Calculated properties

SnGaMg$_5$ in P4/mmm, substitutional Si impurity at the Ga site (SiGa), 1 in 8
functional: SG4
substitution energy: 0.1 eV